Simulation summary

According to r²SCAN+rVV10, the band of the Si-H stretch of SiH3 bonded to Si (one mode per cell) at the reacting site before the step SiH3* → SiH* + H2(g) (at two bonded surface atoms (Si-SiH3 and Si-H)) on otherwise H-terminated Si(110) (1.3 nm² cell) has a harmonic wavenumber of 2242 cm-1, an anharmonic wavenumber (Morse estimate) of 2165 cm-1 and a harmonic wavenumber with D in place of H of 1616 cm-1.